Calculated properties

When Al1 B1 Mn6 Sb1 (space group P-6) (magnetic moments reversed on every other (0001) plane) is calculated with GGA-PBE, the volume is 13 Å³ per atom.